We ran rVV10 on rhombohedral bismuth phosphide (BiP) (space group R3m, rhombohedral) (remark: doubtful: the gap is so narrow that the bands may be crossed or inverted) and found that its calculated band gap is 0.12 eV.

When tetragonal calcium tungstate (CaWO$_4$) (space group I4$_1$/a, tetragonal) is calculated with HSE06@PBE, the calculated band gap is 5.95 eV.

We ran HSE06@PBE on cubic BaSrZrSnO$_6$ (space group F-43m, cubic) (+1.6% isotropic strain within the (001) plane) and found that its calculated band gap is 5.89 eV.

We ran revPBE on cubic Li$_4$NBr (space group P-43m, cubic) and found that its calculated band gap is 0.66 eV.

When rhombohedral copper gallium oxide (CuGaO$_2$) (space group R3m, rhombohedral) (-3% isotropic strain within the (0001) plane) is calculated with PBEsol, the calculated band gap is 0.00 eV. In the lab, unstrained CuGaO2 (phase not stated) shows an optical gap of 3.6 eV (direct absorption edge, at F and L points).

We ran WC on monoclinic Zn$_2$PbBi (space group Pm, monoclinic) and found that its calculated band gap is 0.00 eV.

When hexagonal CeNiSn (space group P6$_3$/mmc, hexagonal) is calculated with WC (remark: doubtful: the gap is so narrow that the bands may be crossed or inverted), the calculated band gap is 0.07 eV.

We ran PBEsol on orthorhombic MgIn$_3$ (space group Cmmm, orthorhombic) and found that its calculated band gap is 0.00 eV.